With PBEsol ΔSCF on r2SCAN+rVV10 geometries, we obtain for an N atom (bonded to C and N) of intact adsorbed 1,2,4-triazole on dried amorphous SiO2 substrate with exposed, strained silicon sites and 1.4 × 10¹⁴ free OH groups per cm² (surface coverage 0.69 nm⁻²) (remark: not checked against measurements; one small patch, and a learned potential made the glass; the surface is metastable, as it has a lower form; less sure, as electrons probably drifted into a level that the hole pulls down) a core-level N 1s binding-energy shift (relative to N bonded to C and N in gaseous triazole) of 1.38 eV.